Relaxed structures from a DFT study of Ga on Hf's site next to Ti on Hf's site in HfZrO4 (Pc)

They can include metastable forms and reference structures, such as a clean host or a free molecule. Learned potentials proposed many of the starting structures, and made any amorphous part.

A periodic cell (GaHf22O96TiZr24, charge -1), relaxed in HSE06:
144
Lattice="-5.2703 -10.0914 5.0721 -5.2277 5.0457 -10.1443 5.2845 -5.0457 -10.1443" pbc="T T T"
Zr -0.103 -1.213 -17.695
O -1.551 -5.025 -16.584
O -1.424 0.12 -16.445
O -0.669 -2.297 -15.921
Hf -2.441 -6.231 -15.205
Hf -2.408 -1.227 -15.19
Ga 0.169 -3.776 -15.074
O -1.118 -4.829 -14.046
O -3.787 -5.204 -13.942
O -3.772 -0.181 -13.939
O -1.125 0.15 -13.934
O -4.501 -7.875 -13.458
O -1.885 -7.197 -13.391
O -4.513 -2.852 -13.418
O 0.746 -2.899 -13.437
O -1.89 -2.174 -13.381
Zr -5.374 -6.232 -12.668
Zr -0.112 -6.2 -12.716
Zr -2.746 -3.86 -12.681
Zr 2.503 -3.876 -12.674
Zr -0.091 -1.215 -12.687
Zr -2.733 1.172 -12.67
Zr -2.764 -8.915 -12.64
O -4.124 -10.136 -11.487
O -4.019 -5.212 -11.397
O 1.235 -5.226 -11.37
O -1.375 -4.86 -11.436
O 3.864 -4.883 -11.389
O -4.006 -0.189 -11.376
O -1.378 0.185 -11.39
O -1.465 -9.983 -11.34
O -3.338 -7.859 -10.87
O -5.969 -7.264 -10.899
O -0.702 -7.253 -10.89
O -3.313 -2.852 -10.859
O 1.913 -2.834 -10.906
O -5.951 -2.201 -10.895
O -0.693 -2.186 -10.868
O -3.313 2.195 -10.884
Hf -2.418 -6.214 -10.153
Ti -2.347 -11.342 -10.081
Hf -5.058 -8.925 -10.14
Hf 0.177 -8.915 -10.131
Hf 2.826 -6.231 -10.119
Hf -5.055 -3.851 -10.121
Hf 0.201 -3.863 -10.137
Hf -2.423 -1.165 -10.123
Hf -5.048 1.176 -10.132
O -3.726 -10.312 -8.962
O -3.799 -5.225 -8.87
O 1.46 -5.211 -8.86
O -6.417 -4.89 -8.869
O -1.174 -4.861 -8.887
O -6.406 0.177 -8.891
O -1.172 0.184 -8.858
O -1.145 -9.904 -8.84
O 4.095 -4.877 -8.849
O -3.787 -0.179 -8.802
O -1.906 -12.275 -8.426
O 0.708 -7.895 -8.354
O -7.142 -7.247 -8.355
O -1.911 -7.223 -8.353
O -7.134 -2.203 -8.369
O -4.513 2.211 -8.376
O -4.524 -7.936 -8.334
O 3.346 -7.236 -8.337
O 0.731 -2.851 -8.344
O -4.54 -2.845 -8.336
O -1.894 -2.183 -8.343
Zr -0.14 -11.274 -7.604
Zr -2.754 -8.936 -7.643
Zr 2.479 -8.916 -7.597
Zr -5.38 -6.244 -7.595
Zr -0.147 -6.223 -7.603
Zr -8.009 -3.856 -7.602
Zr 2.496 -3.873 -7.581
Zr -2.788 -3.844 -7.606
Zr -0.15 -1.184 -7.592
Zr -2.795 1.236 -7.555
Zr -5.4 -1.127 -7.52
O -4.032 -10.27 -6.36
O 1.14 -10.263 -6.316
O -1.435 -9.918 -6.318
O -9.285 -5.236 -6.334
O -4.031 -5.205 -6.323
O 1.198 -5.224 -6.321
O -6.656 -4.87 -6.318
O -1.423 -4.848 -6.331
O -1.45 0.2 -6.305
O -4.166 0.085 -6.206
O -0.744 -12.317 -5.834
O -3.344 -7.895 -5.806
O 1.897 -7.907 -5.798
O -5.958 -7.237 -5.804
O -0.722 -7.234 -5.81
O -8.61 -2.854 -5.827
O -3.378 -2.77 -5.841
O 1.91 -2.848 -5.798
O -5.975 -2.213 -5.776
O -0.717 -2.18 -5.791
O -3.226 2.498 -5.842
Hf 0.185 -13.976 -5.064
Hf -2.448 -11.275 -5.065
Hf -5.07 -8.917 -5.071
Hf 0.158 -8.91 -5.063
Hf -7.7 -6.222 -5.061
Hf -2.451 -6.225 -5.073
Hf -5.078 -3.871 -5.05
Hf 0.177 -3.864 -5.065
Hf -2.466 -1.15 -5.027
O -3.817 -10.262 -3.812
O -1.189 -9.924 -3.793
O -9.055 -5.211 -3.819
O -3.811 -5.224 -3.798
O -6.441 -4.854 -3.769
O -1.182 -4.878 -3.805
O -1.171 0.176 -3.785
O -3.765 -0.238 -3.71
O -1.917 -12.286 -3.279
O -4.549 -7.905 -3.257
O -7.156 -7.236 -3.29
O -1.912 -7.236 -3.281
O -4.537 -2.868 -3.268
O 0.723 -2.871 -3.266
O -1.896 -2.207 -3.283
Zr -2.785 -8.903 -2.525
Zr -5.429 -6.234 -2.495
Zr -0.149 -6.226 -2.529
Zr -2.786 -3.864 -2.517
Zr -0.144 -1.198 -2.521
O -4.058 -10.264 -1.258
O -1.424 -9.914 -1.25
O -4.06 -5.212 -1.255
O -1.413 -4.871 -1.263
O -3.347 -7.895 -0.726
O -5.947 -7.212 -0.673
O -3.348 -2.856 -0.719
O -0.725 -2.209 -0.731
Hf -2.454 -11.269 0.006
Hf -5.08 -8.908 0.021
Hf -2.441 -6.223 0.018
O -3.818 -10.271 1.269
O -3.82 -5.231 1.274
O -4.552 -7.914 1.804

A periodic cell (GaHf22O96TiZr24, charge -2, net moment 1 μB), relaxed in HSE06:
144
Lattice="-5.2703 -10.0914 5.0721 -5.2277 5.0457 -10.1443 5.2845 -5.0457 -10.1443" pbc="T T T"
Zr -0.14 -1.264 -17.655
O -1.55 -5.058 -16.62
O -1.388 0.093 -16.422
O -0.687 -2.368 -15.974
Hf -2.428 -6.22 -15.222
Ga 0.302 -3.754 -15.095
Ti -2.314 -1.27 -15.109
O -1.094 -4.823 -14.074
O -3.801 -0.206 -13.964
O -3.772 -5.216 -13.94
O -1.15 0.191 -13.903
O -4.505 -7.896 -13.418
O -1.878 -7.199 -13.399
O -4.524 -2.882 -13.384
O 0.747 -2.86 -13.397
O -1.894 -2.152 -13.382
Zr -2.75 -8.896 -12.668
Zr -5.38 -6.229 -12.67
Zr -0.105 -6.178 -12.735
Zr -2.732 -3.857 -12.701
Zr 2.511 -3.861 -12.671
Zr -0.119 -1.186 -12.667
Zr -2.751 1.136 -12.711
O -1.372 -4.86 -11.452
O -4.02 -10.269 -11.394
O -1.387 -9.907 -11.398
O -4.008 -5.228 -11.402
O 1.245 -5.228 -11.396
O 3.876 -4.868 -11.387
O -4.003 -0.199 -11.398
O -1.39 0.184 -11.38
O -3.332 -7.901 -10.865
O -5.957 -7.263 -10.879
O -0.692 -7.231 -10.882
O -3.303 -2.864 -10.86
O 1.934 -2.848 -10.875
O -5.948 -2.198 -10.897
O -0.69 -2.189 -10.853
O -3.313 2.184 -10.888
Hf -2.42 -6.224 -10.162
Hf -5.045 1.171 -10.15
Hf -2.431 -11.263 -10.133
Hf -5.084 -8.945 -10.132
Hf 0.202 -8.898 -10.135
Hf 2.838 -6.226 -10.135
Hf -5.051 -3.855 -10.136
Hf 0.217 -3.866 -10.139
Hf -2.424 -1.175 -10.123
O -3.801 -10.269 -8.87
O -1.171 -9.903 -8.867
O -3.801 -5.232 -8.878
O 1.468 -5.221 -8.886
O -6.419 -4.885 -8.874
O -1.175 -4.863 -8.9
O -6.398 0.163 -8.917
O -1.164 0.167 -8.856
O 4.093 -4.888 -8.837
O -3.79 -0.184 -8.843
O 0.7 -7.891 -8.354
O -1.927 -7.22 -8.351
O 3.353 -7.247 -8.374
O -7.152 -2.22 -8.386
O -4.516 2.195 -8.386
O -1.901 -12.266 -8.339
O -4.546 -7.918 -8.335
O -7.163 -7.237 -8.34
O -4.54 -2.862 -8.343
O 0.736 -2.859 -8.348
O -1.901 -2.187 -8.331
Zr -0.14 -11.267 -7.591
Zr -2.769 -8.9 -7.598
Zr -5.402 -6.244 -7.596
Zr -0.137 -6.21 -7.604
Zr -8.016 -3.855 -7.595
Zr -2.787 -3.858 -7.612
Zr 2.505 -3.911 -7.554
Zr -0.137 -1.2 -7.585
Zr -5.407 -1.146 -7.557
Zr 2.477 -8.874 -7.539
Zr -2.812 1.195 -7.549
O 1.157 -5.157 -6.389
O -4.038 -10.272 -6.318
O 1.143 -10.258 -6.301
O -1.432 -9.912 -6.321
O -9.294 -5.242 -6.322
O -4.043 -5.222 -6.329
O -6.674 -4.886 -6.325
O -1.439 -4.862 -6.342
O -4.124 -0.096 -6.263
O -1.423 0.176 -6.316
O -0.718 -12.299 -5.789
O -3.352 -7.893 -5.802
O 1.896 -7.882 -5.793
O -5.96 -7.237 -5.776
O -0.734 -7.229 -5.811
O -8.612 -2.857 -5.813
O -3.355 -2.828 -5.815
O 1.923 -2.843 -5.788
O -5.986 -2.242 -5.798
O -0.713 -2.193 -5.791
O -3.336 2.222 -5.782
Hf -5.081 -8.926 -5.055
Hf 0.188 -8.878 -5.06
Hf -7.716 -6.24 -5.055
Hf -2.456 -6.217 -5.078
Hf -5.08 -3.874 -5.064
Hf 0.193 -3.888 -5.077
Hf -2.472 -1.158 -5.057
Hf 0.181 -13.984 -5.047
Hf -2.438 -11.276 -5.049
O -3.806 -10.26 -3.792
O -1.182 -9.921 -3.794
O -9.052 -5.205 -3.797
O -3.819 -5.228 -3.797
O -6.441 -4.864 -3.794
O -1.203 -4.865 -3.821
O -3.776 -0.187 -3.756
O -1.174 0.178 -3.794
O -1.917 -12.288 -3.253
O -4.545 -7.908 -3.259
O -1.913 -7.233 -3.29
O -4.541 -2.858 -3.279
O 0.716 -2.874 -3.27
O -1.915 -2.184 -3.272
O -7.177 -7.229 -3.247
Zr -0.14 -6.218 -2.557
Zr -2.774 -8.9 -2.52
Zr -5.412 -6.229 -2.522
Zr -2.782 -3.858 -2.531
Zr -0.144 -1.197 -2.532
O -1.414 -9.917 -1.251
O -4.042 -5.223 -1.253
O -1.405 -4.866 -1.284
O -4.047 -10.268 -1.249
O -3.35 -7.892 -0.728
O -5.973 -7.236 -0.719
O -3.346 -2.853 -0.732
O -0.723 -2.208 -0.747
Hf -2.452 -11.271 0.014
Hf -5.082 -8.91 0.013
Hf -2.441 -6.208 0.016
O -3.822 -10.267 1.275
O -3.823 -5.217 1.287
O -4.564 -7.908 1.804

A periodic cell (GaHf22O96TiZr24, charge -3, net moment 2 μB), relaxed in HSE06:
144
Lattice="-5.2703 -10.0914 5.0721 -5.2277 5.0457 -10.1443 5.2845 -5.0457 -10.1443" pbc="T T T"
Zr -0.169 -1.284 -17.631
O -1.562 -5.087 -16.633
O -1.284 0.211 -16.464
O -0.668 -2.448 -16.05
Hf -2.439 -6.225 -15.221
Ga 0.31 -3.767 -15.096
Ti -2.346 -1.219 -15.137
O -1.096 -4.833 -14.081
O -3.783 -5.222 -13.939
O -3.868 -0.179 -13.936
O -1.161 0.252 -13.876
O -4.516 -7.902 -13.409
O -1.885 -7.202 -13.394
O -4.532 -2.882 -13.381
O 0.754 -2.86 -13.406
O -1.871 -2.165 -13.276
Zr -2.753 -8.907 -12.671
Zr -5.38 -6.229 -12.66
Zr -0.113 -6.179 -12.738
Zr 2.504 -3.858 -12.68
Zr -2.733 -3.842 -12.699
Zr -0.149 -1.188 -12.679
Zr -2.757 1.128 -12.718
O -1.369 -4.858 -11.451
O -3.988 -10.301 -11.395
O -1.375 -9.903 -11.4
O -4.008 -5.23 -11.396
O 1.244 -5.229 -11.405
O 3.875 -4.867 -11.404
O -4.002 -0.203 -11.387
O -1.391 0.191 -11.367
O -3.329 -7.907 -10.868
O -0.693 -7.229 -10.879
O 1.939 -2.857 -10.871
O -5.945 -2.196 -10.891
O -3.309 2.183 -10.893
O -5.935 -7.22 -10.841
O -3.301 -2.874 -10.831
O -0.67 -2.172 -10.806
Hf -2.422 -6.224 -10.164
Hf 2.838 -6.225 -10.15
Hf -2.432 -11.262 -10.138
Hf -5.08 -8.953 -10.142
Hf 0.206 -8.9 -10.137
Hf -5.053 -3.856 -10.134
Hf 0.217 -3.867 -10.137
Hf -2.421 -1.177 -10.123
Hf -5.04 1.176 -10.148
O -3.809 -10.266 -8.876
O -1.176 -9.901 -8.87
O -3.803 -5.234 -8.876
O 1.462 -5.23 -8.893
O -6.421 -4.877 -8.868
O -1.179 -4.863 -8.9
O 4.074 -4.903 -8.867
O -6.381 0.147 -8.926
O -1.165 0.17 -8.851
O -3.784 -0.187 -8.839
O 0.694 -7.89 -8.362
O 3.353 -7.266 -8.409
O -7.156 -2.225 -8.387
O -4.494 2.205 -8.405
O -1.904 -12.262 -8.333
O -4.539 -7.911 -8.322
O -7.176 -7.214 -8.32
O -1.929 -7.22 -8.349
O -4.546 -2.87 -8.332
O 0.735 -2.865 -8.341
O -1.908 -2.182 -8.314
Zr -0.142 -11.268 -7.595
Zr -2.778 -8.904 -7.599
Zr -5.408 -6.248 -7.598
Zr -0.135 -6.212 -7.604
Zr -8.017 -3.857 -7.594
Zr -2.789 -3.861 -7.614
Zr 2.515 -3.92 -7.558
Zr -5.408 -1.151 -7.559
Zr -0.136 -1.202 -7.588
Zr -2.81 1.195 -7.553
Zr 2.472 -8.858 -7.511
O 1.166 -5.157 -6.395
O -4.034 -10.276 -6.321
O 1.134 -10.301 -6.295
O -1.433 -9.913 -6.32
O -9.298 -5.246 -6.327
O -4.041 -5.225 -6.33
O -6.677 -4.887 -6.321
O -1.435 -4.861 -6.346
O -4.118 -0.107 -6.269
O -1.416 0.178 -6.321
O -0.722 -12.304 -5.784
O -3.351 -7.898 -5.794
O 1.855 -7.945 -5.806
O -5.955 -7.234 -5.766
O -0.738 -7.226 -5.807
O -8.611 -2.871 -5.805
O -3.352 -2.836 -5.808
O 1.932 -2.845 -5.785
O -5.987 -2.249 -5.795
O -0.711 -2.188 -5.788
O -3.308 2.202 -5.771
Hf -2.44 -11.279 -5.051
Hf -5.082 -8.934 -5.06
Hf 0.185 -8.891 -5.061
Hf -7.72 -6.244 -5.055
Hf -2.457 -6.216 -5.081
Hf -5.084 -3.879 -5.066
Hf 0.196 -3.89 -5.077
Hf -2.47 -1.157 -5.065
Hf 0.176 -13.992 -5.045
O -3.811 -10.266 -3.793
O -1.195 -9.928 -3.786
O -9.05 -5.196 -3.807
O -3.829 -5.235 -3.798
O -6.442 -4.865 -3.793
O -1.228 -4.851 -3.827
O -3.782 -0.19 -3.765
O -1.179 0.184 -3.805
O -4.546 -7.914 -3.255
O -1.918 -7.229 -3.289
O -4.548 -2.861 -3.28
O 0.717 -2.849 -3.286
O -1.925 -2.176 -3.275
O -1.919 -12.29 -3.244
O -7.172 -7.226 -3.244
Zr -0.145 -6.208 -2.562
Zr -2.775 -8.902 -2.523
Zr -5.408 -6.23 -2.525
Zr -2.786 -3.858 -2.538
Zr -0.148 -1.191 -2.542
O -4.045 -10.268 -1.253
O -4.036 -5.226 -1.255
O -1.407 -4.864 -1.29
O -1.416 -9.906 -1.248
O -0.724 -2.211 -0.765
O -3.347 -7.891 -0.728
O -5.964 -7.229 -0.715
O -3.352 -2.854 -0.744
Hf -2.447 -11.273 0.02
Hf -5.079 -8.909 0.007
Hf -2.437 -6.203 0.018
O -3.824 -10.255 1.269
O -3.822 -5.213 1.288
O -4.567 -7.909 1.805

A periodic cell (GaHf22O96TiZr24, charge -1), relaxed in DD-r2SCAN (20.5% exact exchange):
144
Lattice="-5.2573 -10.0683 5.0593 -5.2122 5.0342 -10.1186 5.2723 -5.0342 -10.1186" pbc="T T T"
Zr -0.094 -1.21 -17.649
O -1.536 -5.008 -16.54
O -1.397 0.125 -16.403
O -0.66 -2.295 -15.868
Hf -2.431 -6.21 -15.169
Hf -2.395 -1.223 -15.153
Ga 0.19 -3.767 -15.033
O -1.116 -4.807 -14.016
O -3.782 -5.2 -13.909
O -3.768 -0.189 -13.908
O -1.129 0.159 -13.901
O -4.496 -7.871 -13.407
O -4.507 -2.858 -13.373
O 0.736 -2.898 -13.387
O -1.886 -7.168 -13.347
O -1.891 -2.156 -13.337
Zr -0.108 -6.18 -12.685
Zr -2.733 -3.852 -12.653
Zr -0.088 -1.207 -12.652
Zr -2.75 -8.893 -12.61
Zr -5.357 -6.216 -12.634
Zr 2.503 -3.86 -12.642
Zr -2.724 1.167 -12.639
O -4.078 -10.143 -11.433
O -3.997 -5.204 -11.368
O 3.865 -4.867 -11.359
O -1.361 -4.844 -11.406
O -1.366 0.188 -11.36
O -1.447 -9.952 -11.313
O 1.243 -5.218 -11.343
O -3.986 -0.192 -11.348
O -5.947 -7.244 -10.856
O -0.696 -7.231 -10.851
O 1.913 -2.831 -10.862
O -5.933 -2.192 -10.857
O -3.324 -7.847 -10.829
O -3.299 -2.849 -10.82
O -0.686 -2.177 -10.825
O -3.3 2.186 -10.844
Ti -2.36 -11.303 -10.065
Hf -5.039 -8.91 -10.114
Hf 0.177 -8.896 -10.106
Hf -2.411 -6.196 -10.128
Hf 2.821 -6.214 -10.095
Hf 0.203 -3.857 -10.112
Hf -5.04 -3.845 -10.097
Hf -2.416 -1.161 -10.097
Hf -5.034 1.171 -10.108
O -3.728 -10.295 -8.929
O -3.796 -5.221 -8.85
O -1.178 -4.842 -8.868
O -6.397 0.185 -8.871
O -1.154 -9.872 -8.825
O 1.45 -5.206 -8.841
O -6.407 -4.871 -8.848
O 4.079 -4.858 -8.828
O -3.783 -0.185 -8.785
O -1.176 0.192 -8.836
O -1.912 -12.229 -8.394
O -4.521 -7.928 -8.303
O 0.699 -7.887 -8.322
O -7.131 -7.218 -8.321
O -1.913 -7.194 -8.32
O 3.333 -7.207 -8.304
O 0.723 -2.856 -8.31
O -4.534 -2.849 -8.307
O -7.122 -2.187 -8.34
O -1.895 -2.167 -8.311
O -4.507 2.195 -8.347
Zr -0.142 -11.245 -7.589
Zr -2.745 -8.912 -7.618
Zr 2.476 -8.896 -7.577
Zr -5.365 -6.227 -7.575
Zr -0.143 -6.207 -7.584
Zr 2.493 -3.866 -7.562
Zr -7.987 -3.847 -7.581
Zr -2.777 -3.837 -7.588
Zr -0.146 -1.179 -7.571
Zr -5.383 -1.125 -7.501
Zr -2.786 1.228 -7.535
O -4.012 -10.249 -6.337
O 1.145 -10.243 -6.3
O -1.422 -9.891 -6.301
O -9.252 -5.227 -6.314
O -4.01 -5.197 -6.307
O 1.21 -5.217 -6.304
O -6.63 -4.855 -6.301
O -1.407 -4.832 -6.314
O -1.436 0.201 -6.288
O -4.147 0.073 -6.192
O -0.74 -12.284 -5.807
O -3.332 -7.879 -5.777
O 1.896 -7.893 -5.769
O -5.94 -7.216 -5.773
O -0.716 -7.213 -5.783
O -8.583 -2.85 -5.797
O -3.365 -2.769 -5.815
O 1.911 -2.846 -5.77
O -5.957 -2.206 -5.751
O -0.71 -2.171 -5.762
O -3.228 2.463 -5.797
Hf 0.183 -13.944 -5.05
Hf -2.441 -11.244 -5.051
Hf -5.058 -8.897 -5.055
Hf 0.158 -8.893 -5.051
Hf -2.444 -6.206 -5.059
Hf 0.179 -3.858 -5.053
Hf -7.681 -6.206 -5.047
Hf -5.064 -3.863 -5.039
Hf -2.462 -1.143 -5.017
O -3.814 -10.246 -3.801
O -1.193 -9.894 -3.785
O -9.04 -5.208 -3.804
O -3.809 -5.218 -3.79
O -1.186 -4.857 -3.798
O -6.431 -4.835 -3.763
O -1.176 0.185 -3.778
O -3.764 -0.228 -3.712
O -1.918 -12.247 -3.259
O -7.148 -7.207 -3.268
O -1.915 -7.208 -3.263
O -4.531 -2.866 -3.253
O -1.901 -2.186 -3.264
O -4.545 -7.897 -3.236
O 0.713 -2.876 -3.247
Zr -2.776 -8.883 -2.517
Zr -5.414 -6.218 -2.488
Zr -0.147 -6.211 -2.525
Zr -2.777 -3.855 -2.511
Zr -0.143 -1.191 -2.516
O -4.039 -10.244 -1.251
O -4.041 -5.204 -1.25
O -1.401 -4.856 -1.259
O -1.411 -9.888 -1.245
O -3.34 -7.877 -0.712
O -5.941 -7.19 -0.66
O -3.337 -2.853 -0.703
O -0.72 -2.2 -0.718
Hf -2.448 -11.24 0.008
Hf -5.071 -8.886 0.021
Hf -2.436 -6.205 0.017
O -3.817 -10.253 1.266
O -3.82 -5.225 1.268
O -4.551 -7.905 1.81

A periodic cell (GaHf22O96TiZr24, charge -2, net moment 1 μB), relaxed in DD-r2SCAN (20.5% exact exchange):
144
Lattice="-5.2573 -10.0683 5.0593 -5.2122 5.0342 -10.1186 5.2723 -5.0342 -10.1186" pbc="T T T"
Zr -0.132 -1.254 -17.612
O -1.53 -5.036 -16.569
O -1.365 0.106 -16.386
O -0.677 -2.354 -15.918
Hf -2.417 -6.2 -15.183
Ga 0.303 -3.741 -15.051
Ti -2.319 -1.257 -15.081
O -1.094 -4.799 -14.039
O -3.767 -5.209 -13.908
O -3.796 -0.21 -13.927
O -1.152 0.198 -13.876
O -4.498 -7.887 -13.373
O -1.879 -7.168 -13.354
O 0.738 -2.861 -13.35
O -4.517 -2.884 -13.342
O -1.897 -2.131 -13.337
Zr -0.102 -6.161 -12.703
Zr -2.718 -3.845 -12.672
Zr -2.741 1.135 -12.677
Zr -2.739 -8.876 -12.636
Zr -5.36 -6.21 -12.639
Zr 2.507 -3.851 -12.64
Zr -0.117 -1.179 -12.636
O -3.994 -10.249 -11.364
O -1.372 -9.88 -11.368
O -3.985 -5.217 -11.373
O 1.253 -5.219 -11.367
O 3.877 -4.851 -11.36
O -1.356 -4.842 -11.421
O -3.983 -0.2 -11.367
O -1.376 0.19 -11.351
O -5.927 -2.188 -10.856
O -3.317 -7.885 -10.823
O -5.934 -7.237 -10.837
O -0.684 -7.209 -10.842
O -3.289 -2.859 -10.82
O 1.935 -2.845 -10.832
O -0.683 -2.178 -10.811
O -3.299 2.177 -10.848
Hf -2.424 -11.235 -10.107
Hf -5.067 -8.925 -10.107
Hf 0.203 -8.88 -10.11
Hf -2.411 -6.205 -10.136
Hf 2.832 -6.208 -10.111
Hf 0.217 -3.859 -10.113
Hf -5.034 -3.847 -10.11
Hf -2.416 -1.168 -10.098
Hf -5.03 1.167 -10.124
O -3.797 -5.226 -8.858
O 1.457 -5.216 -8.864
O -6.408 -4.865 -8.853
O -1.177 -4.844 -8.879
O -6.39 0.175 -8.893
O -3.797 -10.251 -8.849
O -1.175 -9.872 -8.848
O 4.076 -4.867 -8.822
O -3.787 -0.19 -8.824
O -1.169 0.177 -8.835
O -7.138 -2.202 -8.354
O -4.509 2.18 -8.354
O -1.902 -12.225 -8.305
O -4.539 -7.909 -8.302
O 0.693 -7.885 -8.324
O -7.15 -7.207 -8.308
O -1.925 -7.191 -8.318
O 3.339 -7.217 -8.343
O -4.533 -2.865 -8.311
O 0.727 -2.865 -8.313
O -1.902 -2.169 -8.299
Zr -0.136 -11.238 -7.573
Zr -2.759 -8.88 -7.578
Zr -5.384 -6.226 -7.577
Zr -0.13 -6.196 -7.583
Zr -2.775 -3.85 -7.593
Zr -7.991 -3.847 -7.576
Zr -0.134 -1.194 -7.566
Zr 2.477 -8.857 -7.524
Zr 2.503 -3.901 -7.537
Zr -5.389 -1.141 -7.538
Zr -2.803 1.19 -7.529
O 1.177 -5.161 -6.361
O -4.016 -10.251 -6.301
O 1.153 -10.24 -6.286
O -1.416 -9.883 -6.304
O -9.259 -5.231 -6.305
O -4.02 -5.213 -6.313
O -6.646 -4.869 -6.307
O -1.419 -4.845 -6.325
O -1.408 0.181 -6.3
O -4.1 -0.102 -6.248
O -0.711 -12.265 -5.761
O -3.339 -7.878 -5.772
O 1.892 -7.867 -5.772
O -0.728 -7.208 -5.782
O -8.583 -2.853 -5.785
O -3.34 -2.826 -5.787
O 1.924 -2.841 -5.761
O -5.965 -2.231 -5.77
O -0.706 -2.183 -5.762
O -5.94 -7.215 -5.746
O -3.327 2.207 -5.746
Hf -2.447 -6.198 -5.065
Hf -5.065 -3.867 -5.052
Hf 0.196 -3.882 -5.065
Hf 0.183 -13.951 -5.035
Hf -2.431 -11.245 -5.037
Hf -5.067 -8.906 -5.042
Hf 0.189 -8.862 -5.049
Hf -7.695 -6.221 -5.041
Hf -2.466 -1.151 -5.046
O -3.804 -10.245 -3.784
O -1.187 -9.889 -3.786
O -9.038 -5.201 -3.786
O -3.817 -5.222 -3.79
O -6.432 -4.844 -3.787
O -1.206 -4.844 -3.813
O -3.776 -0.183 -3.756
O -1.178 0.187 -3.788
O -1.916 -7.203 -3.27
O -4.536 -2.859 -3.261
O 0.706 -2.877 -3.252
O -1.92 -2.164 -3.253
O -1.918 -12.246 -3.234
O -4.54 -7.901 -3.239
O -7.167 -7.2 -3.226
Zr -2.765 -8.88 -2.515
Zr -5.396 -6.212 -2.516
Zr -0.138 -6.202 -2.55
Zr -2.773 -3.849 -2.525
Zr -0.143 -1.191 -2.527
O -1.393 -4.85 -1.279
O -4.026 -10.248 -1.245
O -1.401 -9.888 -1.247
O -4.022 -5.214 -1.25
O -3.338 -7.877 -0.713
O -5.956 -7.215 -0.704
O -3.333 -2.85 -0.717
O -0.717 -2.197 -0.734
Hf -2.445 -11.242 0.013
Hf -5.068 -8.892 0.012
Hf -2.435 -6.191 0.015
O -3.819 -10.249 1.269
O -3.821 -5.213 1.281
O -4.559 -7.901 1.809
